| compound | space group | functional | incompressibility [GPa] |
|---|---|---|---|
| GeSnS2Se2 | Pm | rVV10 | 37 |
| RbBa2TlI6 | R3, rhombohedral | GGA-PBEsol | 13 |
| Ca4PSbO | I4mm | SevenNet-0 (machine-learned potential) | 49 |
| HfNi3 | Pm-3m, cubic | HISS | 203 |